compound, symmetry, case, theory, mean atomic volume [Å³ per atom]
ordered PbZr0.5Ti0.5O3, "P4/mmm, No. 123", at 9 GPa, PBE, 13
Na2Si2Se5, "Cmcm, No. 63", -2.25% isotropic strain within the (100) plane, PBEsol, 26